Computed values

We ran optB88-vdW//rev-vdW-DF2 on the reaction Ru(acac)(CO)2* → Ru(CO)2* + acac* on Ru/Si-terminated CsCl-type RuSi(110) (acac: acetylacetonate) (remark: this method puts whole depositions too far uphill) and found that its reaction energy at infinite separation of the adsorbed species is 0.41 eV.